{"compound": "dissociation of gaseous Zr(OH)3 into Zr(OH)2 and OH", "method": "CCSD(T)//ωB97X-D3(BJ)", "remark": "not checked against measurements; a ground state's spin is unsure", "ΔE_diss(0 K) [eV]": 5.79}
{"compound": "amorphous In-Ga-Zn-O (In:Ga:Zn = 3:1:2)", "system": "O atom (bonded to 2 In and 1 Ga at 1.86 to 2.15 Å), quenched sample no. 5, free of defects", "method": "HSE06 on r2SCAN geometries", "remark": "such values missed their lab check; a learned potential made the glass", "C_Q (e²qQ/h) of ¹⁷O [MHz]": 5.89}
{"compound": "clean NiSi(010) slab (Miller indices referred to the Pnma cell with b shortest)", "system": "surface Si atom (bonded to 4 Ni and Si, and to Si of the adsorbate; 0.2 Å above the adsorbate-free surface's top heavy atom) beside reacted SiMe3F (split into C3H9Si (on Si) and F (on Si)), adsorbed at an areal density of 0.89/nm²", "method": "PBEsol ΔSCF on r2SCAN+rVV10 geometries", "remark": "its lab check passed, but had no case like this; the thin slab distorts; the surface is metastable, as it has a lower form; other products may be lower", "Si 2p3/2 binding energy (referenced to the Fermi level, calibrated to one measured line) [eV]": 99.14, "Si 2p3/2 binding energy shift relative to the substrate peak [eV]": -0.62}
{"compound": "the reaction Al(acac)(CH3)2* → Al(CH3)2* + acac* on Ru(10-15)", "system": "acac: acetylacetonate", "method": "RPBE//rev-vdW-DF2", "remark": "only an estimate, as no saddle converged; further bonds break past the saddle; the top lies below the separated reactants or products", "forward barrier Ea,fwd, referenced to the adsorbed reactant [eV]": -0.11, "transition-state level on the energy profile, with the gas-phase reactant as zero [eV]": -0.38}
{"compound": "GaAl7N8", "space_group": "Cm", "system": "Y on Al's site, an ordered alloy, on the 2a site with 4 N neighbours at a mean 1.90 Å", "method": "r2SCAN with HSE06 band edges + a polaron self-interaction correction", "zero-phonon line for electron capture in charge state +1 [eV]": 4.82, "dFC (electron capture, initial charge state +1) [eV]": 0.64, "mean phonon energy ħω for electron capture at q = +1 [meV]": 72, "lower bound on the electron–phonon coupling strength (Huang–Rhys S) for electron capture at defect charge +1": 8.8, "classical barrier height Eb for radiationless electron capture at defect charge +1 [eV]": 6.90, "spectral width of the emission at T = 300 K (e⁻ capture, initial q = +1) [eV]": 0.54}
{"compound": "β-Si3N4(0001) with 6.0 NH2 and 6.0 NH per nm²", "system": "band of the symmetric N-H stretch of weakly hydrogen-bonded NH2 bonded to Si (one mode per cell) at the reacting site after the step N-H* + SiMe2(NMe2)2 → N-SiMe(NMe2)2* + CH4, 1.5 nm² cell", "method": "rev-vdW-DF2", "remark": "such values missed their lab check in r2SCAN+rVV10; the product may have lower forms", "harmonic frequency [1/cm]": 3354}
{"compound": "reaction NiCp2* → Ni(Cp)* + (Cp)* on Ni-terminated δ-Ni2Si(100) (axes b < a < c)", "method": "harmonic transition-state theory on rev-vdW-DF2", "remark": "this method missed its lab check on barriers; DFT didn't follow the whole path; the saddle is mainly another motion than the bond's breaking", "decadic logarithm of the forward rate coefficient in s⁻¹ at 200 °C": 7.1, "decadic logarithm of the forward rate coefficient in s⁻¹ at 300 °C": 8.1, "decadic logarithm of the forward rate coefficient in s⁻¹ at 400 °C": 8.8, "log₁₀(k_−1/s⁻¹), reverse step, per site with θ = 1 for each reacting adsorbate, T = 300 °C": -13.7, "log10 of the reactive sticking coefficient at 300 °C": 0.0}
{"compound": "MgO", "space_group": "Fm-3m", "system": "Ti on Mg's site, charge +2, no free-carrier scattering, 1e20 defects/cm³", "method": "PBEsol (partly with r2SCAN force constants) + T-matrix and Boltzmann transport", "remark": "the same calculation in r2SCAN missed its lab check on dopants that give free carriers", "phonon thermal conductivity at 300 K with the defect's mass mismatch but unchanged force constants [W/mK]": 48.6}
{"compound": "reaction IrCp(CO)2* + O* → Ir(cyclo[CCHCHCHCH])(CO)2* + OH* on Ir(211)", "method": "harmonic transition-state theory on RPBE//rev-vdW-DF2", "remark": "a pose with a barely broken bond is lower", "log10 of the forward reaction rate per site in s⁻¹ at unit coverages and 200 °C": -11.2, "log10 of the forward reaction rate per site in s⁻¹ at unit coverages and 300 °C": -6.9, "log10 of the forward reaction rate per site in s⁻¹ at unit coverages and 400 °C": -4.0}
{"compound": "cubic nickel monoaluminide", "space_group": "Pm-3m, No. 221", "system": "[1-10] step on the (110) surface, unreconstructed single-layer step, vicinal (2 2 -1) surface, terrace width 5.7 Å, second most stable edge termination in PBEsol at mid-range chemical potentials, lowest-coordinated atom Ni (CN 7), deficit of 0.5 Al atoms per period relative to bulk and terraces", "method": "RPBE on rescaled PBEsol geometries", "remark": "the same calculation in r2SCAN+rVV10 missed its lab check", "step formation energy per period at chemical potentials midway between the elemental limits [meV]": 736, "formation energy per unit length of step edge (chemical potentials centered between the pure-element bounds) [meV/Å]": 178.5, "ledge energy per edge period in equilibrium with a pure nickel reservoir [meV]": 414, "ledge energy per edge period in equilibrium with a pure aluminum reservoir [meV]": 1058}
{"compound": "gas-phase dissociation IrCp(CO)(py)⁻ → IrCp(CO)⁻ + pyridine", "system": "py: pyridine", "method": "ωB97M-V//ωB97X-D3(BJ)", "remark": "not checked against measurements", "dissociation energy at 0 K [eV]": 0.73}
{"compound": "adlayer of atomic Pt on Si-terminated PtSi(011) (axes b < a < c)", "system": "in-plane cell area 1.58 nm²", "method": "RPBE//rev-vdW-DF2", "remark": "not checked against measurements", "E_form per adsorbate (mean, 0.6 nm⁻², μ_Pt = bulk Pt) [eV]": 0.42}